Computed values

With DFT-PBEsol, we obtain for the neutral N self-interstitial in InScN$_{2}$ (Cm, no. 8) (36-atom simulation cell) a net spin moment of the cell of 1 μB and a largest spin moment on one atom of 0.166 μB.
With DFT-r2SCAN, we obtain for an isolated sheet of Pb$_{3}$SO$_{6}$ (P2$_{1}$/m, no. 11) (thickness of 2 layers) an electron affinity of 3.52 eV.
With DFT-PBE, we obtain for the (110) surface of WGeSi (I4mm) (4.6 Å film) a density of states within about 0.2 eV of the Fermi level of 0.920 states/eV per atom.
With DFT-PBEsol, we obtain for substitutional Te on the Se site in naumannite (silver(I) selenide) (site fraction 1/8) a substitution energy of 0.14 eV.